Calculated properties

Crystal; Symmetry; Functional; Result
KCaF3; Pm-3m; r²SCAN; "elastic stiffness constant C11 126 GPa; elastic stiffness constant C12 19.3 GPa; elastic stiffness constant C44 17.7 GPa"
WS8Cl6; P-1; r2SCAN+rVV10; "elastic stiffness constant C45 -0.3 GPa; elastic stiffness constant C46 0.1 GPa; elastic stiffness constant C56 -0.2 GPa"